DFT results

Q: What does HSE06@PBE give for Ga8Se5S3 (P3m1) (-3% biaxial strain in the (0001) plane)?
A: The calculated band-gap energy is 2.09 eV.

Q: What does PET-OMat-S (machine-learned potential) give for InGa3Sb4 (R3m) (at 4 GPa)?
A: The volume is 29.2 Å³/atom.

Q: What does r2SCAN give for Ta2WMoP4 (P3m1)?
A: The formation energy from the elements is -0.76 eV per atom.

Q: What does PBEsol give for ZnCdFe4O8 (F-43m) (remark: not the ground state)?
A: The net spin moment is 1.16 μ_B/atom.

Task: estimate the PET-OMat-S (machine-learned potential) result for RuCoNiSi6 (P3m1).
Answer: polycrystalline shear modulus in the Voigt-Reuss-Hill approximation 39.58 GPa, VRH Young's modulus 109.2 GPa, c11 194.6 GPa, c12 118.1 GPa, c13 130.2 GPa and c33 222.1 GPa

Q: What does LDA give for Sn2GeSeTe2 (P-3m1) (-1.5% biaxial strain in the (10-10) plane)?
A: The volume is 27.1 Å³/atom.

Task: estimate the PBE result for Ge4SSe3 (Pm) (on the lattice of Sn4SSe3).
Answer: calculated lowest direct band-gap energy E_dir 1.106 eV

Task: estimate the PBEsol result for Y2ScInN4 (P2/m) (-1% biaxial strain in the (010) plane).
Answer: calculated lowest direct band-gap energy E_dir 0.662 eV